DFT results

| crystal | space group | system | method | remark | result |
|---|---|---|---|---|---|
| polar orthorhombic (Pca21) HfO2 | - | (111) film at -3% biaxial strain | r2SCAN+rVV10 | not checked against measurements | mean static k value at fixed strain 19.7; out-of-plane static dielectric constant at fixed strain 21.6; direction-averaged optical permittivity 4.76; low-frequency dielectric constant along [100], the long axis, at constant strain 17.5; κ along b (static, fixed strain) 20.8; κ along the polar axis c (static, fixed strain) 20.9 |
| amorphous InGaZnO₄ | - | O atom (bonded to 1 In and 2 Ga; 3.32 Å from the defect) at an O vacancy holding two H (charge +2; as one H on metal and a hydroxyl; the missing O was bonded to 2 In and 1 Zn; nearest metals In at 2.0 Å, In at 2.3 Å, Zn at 2.7 Å, Ga at 3.4 Å and Ga at 3.6 Å) | DFT-r2SCAN | such values missed their lab check; a learned potential made the glass; the structure isn't a minimum in HSE06 | ¹⁷O quadrupole coupling C_Q (eQV_zz/h) 5.80 MHz; EFG asymmetry parameter η 0.21 |
| Si | Fd-3m | under uniaxial tension along [111], all other stress components relaxed | DFT-r2SCAN | - | σ_true (tension, ε = 1%) 1.91 GPa; σ_true (tension, ε = 2.5%) 4.69 GPa; σ_true (tension, ε = 5%) 9.03 GPa; σ_true (tension, ε = 7.5%) 12.9 GPa; σ_true (tension, ε = 10%) 16.2 GPa; σ_true (tension, ε = 12.5%) 18.8 GPa |
| quartz (SiO₂) | P3₂21 | Sn_Si–Fᵢ complex, charge 0, spin 1/2, about C1 symmetry, nucleus: Si with 4 O at 1.59 to 1.68 Å, 1.68 Å from the atom with the most spin | PBEsol on HSE06 geometries | HSE06, which gave the structure, may spread the hole too far; the isotropic part lacks core polarization | isotropic HFCC of ²⁹Si 21.1 MHz; anisotropic ²⁹Si hyperfine constant b (A∥ = a + 2b) -0.64 MHz |
| gaseous Ru(CO)4 | - | 10 Pa in 100 Pa of N2 | unimolecular rate theory on ωB97M(2)//PBE0-D3(BJ) | the same calculation in ωB97M-V missed its lab check on main-group rates; faster routes may be missing | log10 of the upper-bound overall first-order rate of one-step unimolecular decomposition in s⁻¹ at 100 °C -6.3; log10 of the upper-bound overall first-order rate of one-step unimolecular decomposition in s⁻¹ at 200 °C -1.0; log10 of the upper-bound overall first-order rate of one-step unimolecular decomposition in s⁻¹ at 300 °C 2.4; log10 of the upper-bound overall first-order rate of one-step unimolecular decomposition in s⁻¹ at 400 °C 4.8; temperature giving an upper bound of 0.01 s⁻¹ on the total first-order rate constant for one-step unimolecular decomposition 175 °C |
| hydrogenated amorphous silicon nitride (SiN:H) with 20% H (modelled as Si44N62H26) | - | reaction Si-N + H2 → Si-H + H-N of one molecule with one Si-N bond, at one 1.75 Å bond picked for a low transition state, with the attacked Si bonded to 4 N, and the leaving N to 3 Si at angles of 116° and 133° to the bond | r2SCAN on r2SCAN+rVV10 geometries | the same calculation in r2SCAN+rVV10 missed its lab check on reaction energies; the glass is a bond-switching model; the attacked bond doesn't fully break | reaction energy relative to the gas-phase molecule and the pristine glass (negative = exothermic) -0.23 eV |
| HCOOH* dissociation into HCO* and OH* on Ru(10-15) | - | - | rev-vdW-DF2 | - | transition-state C–O bond length for the bond being broken 1.95 Å; magnitude of the imaginary vibrational wavenumber at the saddle point, slab kept rigid 254 cm-1; net charge on the adsorbate at the saddle point (Bader partitioning) -0.64 e; zero-point vibrational energy correction to the forward reaction barrier -0.07 eV |
| zinc-blende GeSi | - | Pd_Si, ordered structure, neutral charge state, defect concentration 1×10²⁰ cm⁻³ | r2SCAN + T-matrix and Boltzmann transport | this method missed its lab check; may not be converged in the phonon mesh; rough, as its electronic state depends on the k-points; the real, disordered material conducts heat much less well; rough, as an atom is too loosely held to be harmonic | phonon thermal conductivity at 300 K with mean free paths limited to 20 nm by boundary scattering 6.72 W/mK; phonon thermal conductivity at 300 K with mean free paths limited to 100 nm by boundary scattering 11.8 W/mK; phonon thermal conductivity at 300 K with mean free paths limited to 1000 nm by boundary scattering 15.8 W/mK |
| ZnO | - | Al_Zn–Vac_Zn complex, global-minimum configuration found for each charge state | DFT-HSE06 | its two charges lie on unlike sites or axes; not checked against measurements | ε(+1/0) − E_VBM at ΔV/V = -1.5% (hydrostatic) 0.390 eV; ε(+1/0) − E_VBM at ΔV/V = +1.5% (hydrostatic) 0.466 eV; Fermi level above EV at which the stable charge state changes between +1 and 0, with -2% biaxial strain in the (001) plane 0.437 eV; Fermi level above EV at which the stable charge state changes between +1 and 0, with +2% biaxial strain in the (001) plane 0.420 eV; Fermi level above EV at which the stable charge state changes between +1 and 0, for the lowest-energy defect orientation at -1% strain under uniaxial stress along [100] 0.403 eV; Fermi level above EV at which the stable charge state changes between +1 and 0, for the lowest-energy defect orientation at +1% strain under uniaxial stress along [100] 0.404 eV |
| amorphous Si3N4 with 4.3 NH2 and 4.3 NH per nm² | - | reaction N-H* + Ru(cymene)(chd) → N-Ru(cymene)(chd·H)* (Ru(cymene)(chd) = (1,3-cyclohexadiene)(p-cymene)ruthenium), 1.16 nm² cell | ωB97M-V//r2SCAN+rVV10 | r2SCAN+rVV10 missed its lab check on barriers; a lower path may exist; crowded by its periodic images; its edge-sharing tetrahedra may be unusually reactive; one patch of a glass that a learned potential made; the slab has a lower form | activation energy Ea referenced to the adsorbed state 2.10 eV; ETS − E(separated reactants) 0.93 eV |
| HfCp2Cl2 adsorbed on bare Mo(110) | - | coverage 0.89 per nm², reacted: split into HfC10H9Cl (on Mo), H (on Mo) and Cl (on Mo), 1 Hf-Cl and 1 C-H bonds opened | r2SCAN+rVV10 | this method missed its lab check; other products may be lower | adsorption energy with surface reaction, referenced to the gas-phase molecule (exothermic negative) -3.89 eV |
| hydroxylated α-Al₂O₃(0001) with 15.3 bridging OH/nm², after adsorption of 2.9 HCl/nm² | - | reaction HCl(g) → HCl(surface, split or whole), 1.37 nm² slab cell | r2SCAN+rVV10 | not checked against measurements | average reaction energy from zero to this coverage -0.79 eV; average reaction energy from 1.5 per nm² to this coverage -0.65 eV |
| clean Ta(110) | - | reaction MoOCl4 → MoCl4* + O*, in-plane cell area 1.23 nm² | RPBE//r2SCAN+rVV10 | not checked against measurements | reaction energy to the adsorbed products, relative to the separated reactants -5.92 eV |